formula  space group  functional  remark  volume [Å³ per atom]
NbGaF6  P312  SevenNet-0 (machine-learned potential)  doubtful: it relaxed to a cell whose proportions differ from the given one's by over 8%  19.0